DFT results

Compound	Symmetry	Theory	Result
Ge6N8Sr	Imm2	AFQMC on cohesion (against r²SCAN)	cohesive energy correction ΔE_coh from AFQMC 0.09 eV per atom
vuorelainenite (MnO4V2)	-	r2SCAN	shear modulus of elasticity 47 GPa; tensile modulus 129 GPa